Computed values

InGaZnO4 in the amorphous phase, O atom (bonded to 2 In, 1 Ga and 1 Zn; 3.34 Å from the defect) at an O vacancy holding one H (charge +1; as H on metal; the missing O was bonded to 1 In, 1 Ga and 1 Zn; nearest metals Ga at 2.0 Å, In at 2.3 Å, Zn at 2.5 Å, Ga at 2.8 Å and Ga at 3.2 Å) by DFT (r2SCAN) (remark: such values missed their lab check; a learned potential made the glass) -> nuclear quadrupole coupling constant C_Q of ¹⁷O -2.13 MHz, EFG asymmetry parameter η 0.70